{"compound": "Ni4InSb", "space_group": "Cmcm", "method": "r2SCAN+rVV10", "ρ [g/cm³]": 9.41, "decomposition energy ΔE_d (compound minus competing phases) [meV atom⁻¹]": 21, "cohesive energy per atom [eV atom⁻¹]": 4.33, "Fermi-level density of states [per eV per atom]": 0.54}
{"compound": "La2Cu5Ge3", "space_group": "P4mm", "method": "r²SCAN", "magnetization M [μ_B/atom]": 0.00}